DFT results

According to r2SCAN+rVV10, one Cu atom on suspended single-layer 1H-WSe2 containing one W vacancy (TS for passing through the sheet) (remark: the spin state depends on the k-mesh) has a Hirshfeld spin moment of Cu of 0.37 Bohr magnetons and a total spin moment M_tot of 3 Bohr magnetons.